DFT results

According to one-shot HSE06 on r2SCAN+rVV10 orbitals and geometries, a freestanding (110)-oriented rutile GeO₂ (P42/mnm) film 6 cation layers thick (p(2×1), clean surfaces, 1 Hf on Ge sites per 36 Å², dopants one cation layer below the surface) (remark: not checked against measurements) has a solution energy (taking up monoclinic HfO2 and giving off rutile GeO2) of 1.246 eV per Hf.
At the PBEsol on r2SCAN+rVV10 geometries level, a free-standing fluorite (Fm-3m) CeO₂(111) slab with 6 cation layers (1×2 cell with bare faces: 1 Hf substituted for Ce, 102 Å² cell, dopant layer = outermost cation layer) (remark: not checked against measurements) shows a solution energy (taking up monoclinic HfO2 and giving off fluorite CeO2) of 0.920 eV per Hf and a change on doping in the vacuum-level step (face near the dopants minus far face) of 0.03 eV.